With r2SCAN, we obtain for CaNiN (space group P42/mmc) a r2SCAN work of adhesion to Al(111) of 0.80 J/m², an interfacial energy with Al(111) (r2SCAN) of 1.59 J/m² and a ratio of work of adhesion to work of cohesion for the interface with Al(111) (DFT-r2SCAN) of 0.42.

With r2SCAN, we obtain for yttrium zirconium nitride (Y2ZrN3) (space group P-3m1) a r2SCAN work of adhesion to Al(111) of 1.09 J/m², an interfacial energy with Al(111) (r2SCAN) of 1.13 J/m² and a ratio of work of adhesion to work of cohesion for the interface with Al(111) (DFT-r2SCAN) of 0.58.